Computed values

rhombohedral MgSc$_{2}$ZrO$_{6}$ (space group #146) by hybrid DFT (HSE06) => computed lowest direct bandgap 6.22 eV